formula	case	method	remark	result
amidinate ligand transfer to the Ru(0001) surface (AlH(Me-amd)* → AlH* + Me-amd*)	Me-amd: N,N'-dimethylacetamidinate	harmonic transition-state theory on optB88-vdW//rev-vdW-DF2	the same calculation in rev-vdW-DF2 missed its lab check on barriers	log10(k$_{f}$/s⁻¹) at 200 °C 3.8; log10(k$_{f}$/s⁻¹) at 300 °C 4.9; log10(k$_{f}$/s⁻¹) at 400 °C 5.7; log10 k$_{b}$ (s⁻¹ per site, unit coverages) at 300 °C 10.0
surface reaction CHCH$_{2}$CCCHCHC* + O* ⟶ CHCHCCCHCHC* + OH* on the Ir(211) slab	-	harmonic transition-state theory on rev-vdW-DF2	this method missed its lab check on barriers	log10 k$_{fwd}$ (s⁻¹ per site, unit coverages) at 200 °C 3.6; log10 k$_{fwd}$ (s⁻¹ per site, unit coverages) at 300 °C 5.2; log10 k$_{fwd}$ (s⁻¹ per site, unit coverages) at 400 °C 6.4; log10 k$_{b}$ (s⁻¹ per site, unit coverages) at 300 °C 4.5
the reaction MoHCp(CO)3* + O* → MoH(cyclo[CCHCHCHCH])(CO)3* + OH* on Mo(110)	-	harmonic transition-state theory on rev-vdW-DF2	this method missed its lab check on barriers; a much lower path may exist	log10 k$_{fwd}$ (s⁻¹ per site, unit coverages) at 200 °C -16.6; log10 k$_{fwd}$ (s⁻¹ per site, unit coverages) at 300 °C -11.2; log10 k$_{fwd}$ (s⁻¹ per site, unit coverages) at 400 °C -7.5; log10 k$_{b}$ (s⁻¹ per site, unit coverages) at 300 °C -3.9
reaction RhCp(CO)* → Rh(CO)* + (Cp)* on Rh(211)	-	harmonic transition-state theory on rev-vdW-DF2	this method missed its lab check on barriers; the saddle has no imaginary mode on a rigid slab	log10(k$_{f}$/s⁻¹) at 200 °C 9.8; log10(k$_{f}$/s⁻¹) at 300 °C 10.3; log10(k$_{f}$/s⁻¹) at 400 °C 10.7; log10 k$_{b}$ (s⁻¹ per site, unit coverages) at 300 °C 10.1
elementary step CCN* → CN* + C* on NiAl(110) with mixed Al/Ni termination	-	harmonic transition-state theory on optB88-vdW//rev-vdW-DF2	the same calculation in rev-vdW-DF2 missed its lab check on barriers	log10(k$_{f}$/s⁻¹) at 200 °C -1.2; log10(k$_{f}$/s⁻¹) at 300 °C 1.3; log10(k$_{f}$/s⁻¹) at 400 °C 3.1; log10 k$_{b}$ (s⁻¹ per site, unit coverages) at 300 °C 0.8